First-principles data

the B-for-Si substitution in layer 1 of wide a-Ti0.50Si0.50/Si interface sample 4 (site 2, NN: 3 Ti + 3 Si) was studied in r2SCAN, where its volume added by the dopant equals -7.90 Å³, its energy left once the dopant is taken out equals -0.022 eV and its volume change left once the dopant is taken out, in size equals 2.0 Å³.
Within r2SCAN, the B dopant occupying Si site 4 in the film of an a-Ti0.50(Si,Ge)0.50-on-Si0.5Ge0.5 contact (coordination 3 Ti + 2 Ge + 2 Si, sample 4) is found to have a volume added by the dopant of -2.55 Å³, an energy left once the dopant is taken out of 0.00047 eV and a volume change left once the dopant is taken out, in size of 0.47 Å³.
Within r2SCAN, substitutional As on Ge site 2 of plane 3, with 3 Ge and 1 Si nearest neighbors, in sample 3 of an amorphous Ni0.50(Si,Ge)0.50 contact to Si0.5Ge0.5 is found to have a volume added by the dopant of 0.577 Å³, an energy left once the dopant is taken out of 0.00058 eV and a volume change left once the dopant is taken out, in size of 0.059 Å³.
Ga for Si in plane 1 (site 1, with 2 Ge and 2 Si as neighbours) at a contact of amorphous Ti0.50(Si,Ge)0.50 on Si0.5Ge0.5, sample 13 was studied in r2SCAN, where its volume added by the dopant equals 2.37 Å³, its energy left once the dopant is taken out equals 0.00044 eV and its volume change left once the dopant is taken out, in size equals 0.013 Å³.
the Ge-site P impurity in an a-Ti0.50(Si,Ge)0.50 film contacting Si0.5Ge0.5 (site 3 of sample 11, coordination shell of 1 Ti and 3 Ge) was studied in r2SCAN, where its volume added by the dopant equals 0.515 Å³, its energy left once the dopant is taken out equals 0.12 eV and its volume change left once the dopant is taken out, in size equals 2.5 Å³.
Within r2SCAN, substitutional P on Si site 4 (1 Ni and 4 Si neighbors) in layer 1 of the a-Ni0.50Si0.50/Si interface (sample 3) is found to have a volume added by the dopant of -1.31 Å³, an energy left once the dopant is taken out of 0.0010 eV and a volume change left once the dopant is taken out, in size of 0.063 Å³.
Within r2SCAN, substitutional In on Si site 4 (1 Ti and 4 Si neighbors) in layer 2 of the a-Ti0.50Si0.50/Si interface (sample 19) is found to have a volume added by the dopant of 7.42 Å³, an energy left once the dopant is taken out of 0.00047 eV and a volume change left once the dopant is taken out, in size of 0.0089 Å³.
substitutional Se on Ge site 3 of plane 5, with 1 Ge and 3 Si nearest neighbors, in sample 4 of an amorphous Ti0.33(Si,Ge)0.67 contact to Si0.5Ge0.5 was studied in r2SCAN, where its volume added by the dopant equals 6.44 Å³, its energy left once the dopant is taken out equals 0.0016 eV and its volume change left once the dopant is taken out, in size equals 0.18 Å³.
As substituting for Si in plane 3 (site 4, 4 Si neighbors) at the a-Ti0.50Si0.50/Si interface, sample 15 was studied in r2SCAN, where its volume added by the dopant equals 3.32 Å³, its energy left once the dopant is taken out equals 0.00060 eV and its volume change left once the dopant is taken out, in size equals 0.20 Å³.
Se substituting for Si in plane 1 (site 1, 4 Si neighbors) at the a-Ti0.50Si0.50/Si interface, sample 20 was studied in r2SCAN, where its volume added by the dopant equals 1.81 Å³, its energy left once the dopant is taken out equals 0.00035 eV and its volume change left once the dopant is taken out, in size equals 0.10 Å³.
sample 4 of the Si/amorphous Ti0.33Si0.67 junction with Si replaced by Sb at site 13 of the film (neighbour shell of 5 Ti and 4 Si) was studied in r2SCAN, where its volume added by the dopant equals 9.04 Å³, its energy left once the dopant is taken out equals 0.0011 eV and its volume change left once the dopant is taken out, in size equals 0.11 Å³.
the indium dopant replacing silicon at site 2 of plane 1, next to 1 Ti, 2 Ge and 2 Si atoms, at the interface between Si0.5Ge0.5 and amorphous Ti0.33(Si,Ge)0.67 (sample 2) was studied in r2SCAN, where its volume added by the dopant equals 7.65 Å³, its energy left once the dopant is taken out equals 0.00073 eV and its volume change left once the dopant is taken out, in size equals 0.12 Å³.
Within r2SCAN, the S_Si defect with 2 Ge and 2 Si in its coordination shell at site 1 in plane 1 of the Si0.5Ge0.5/a-Ti0.50(Si,Ge)0.50 junction (wide sample 1) is found to have a volume added by the dopant of -0.0421 Å³, an energy left once the dopant is taken out of 0.0013 eV and a volume change left once the dopant is taken out, in size of 0.071 Å³.
Within r2SCAN, the Sb_Si defect coordinated to 2 Ge and 2 Si at site 2 in plane 3 of Si0.5Ge0.5/a-Ti0.50(Si,Ge)0.50 junction sample 12 is found to have a volume added by the dopant of 8.27 Å³, an energy left once the dopant is taken out of 0.00046 eV and a volume change left once the dopant is taken out, in size of 0.042 Å³.
Within r2SCAN, Al substituting for Si in plane 3 (site 2, 4 Si neighbors) at the a-Ti0.50Si0.50/Si interface, sample 1 is found to have a volume added by the dopant of 0.986 Å³, an energy left once the dopant is taken out of 0.00023 eV and a volume change left once the dopant is taken out, in size of 0.017 Å³.
Within r2SCAN, Al substituting for Ge in atomic layer 1 (site 7, coordinated by 3 Ti, 2 Ge and 1 Si) in wide sample 3 of the interface between Si0.5Ge0.5 and amorphous Ti0.50(Si,Ge)0.50 is found to have a volume added by the dopant of -0.722 Å³, an energy left once the dopant is taken out of 0.00014 eV and a volume change left once the dopant is taken out, in size of 0.35 Å³.